DFT results

Within r²SCAN+rVV10, Bi4Zr5 (I4/m) is found to have a magnetization M of 0.3 μB/atom.
CeCsTeCl2 (Cmcm) was studied in r²SCAN+rVV10, where its magnetization M equals 0.0 μB/atom.
InYLa6 (P4/mmm) was studied in DFT (r2SCAN), where its magnetization M equals 0.0 μB/atom.
NbHfEuNaO6 (F-43m) was studied in DFT (r2SCAN), where its magnetization M equals 0.7 μB/atom.
Within DFT (r2SCAN), Fr2KGdF6 (P-1) is found to have a magnetization M of 0.7 μB/atom.
CdCu2Te3O8Cl2 (P2/c) was studied in r²SCAN+rVV10, where its magnetization M equals 0.0 μB/atom.
Within DFT (r2SCAN), Pt5Ni2Ta (Pbam) is found to have a magnetization M of 0.0 μB/atom.
V2MoRh (P4/mmm) was studied in DFT (r2SCAN), where its magnetization M equals 0.2 μB/atom.
Ce3Pu2TaN6 (C2/m) was studied in DFT (r2SCAN), where its magnetization M equals 0.0 μB/atom.
Within r²SCAN+rVV10, CeCsPo2 (R-3m) is found to have a magnetization M of 0.0 μB/atom.
PaCrBi2O6 (P1) was studied in r²SCAN+U, where its magnetization M equals 0.0 μB/atom.
Within r²SCAN+rVV10, C8H14N4NiO8 (C2/c) is found to have a magnetization M of 0.1 μB/atom.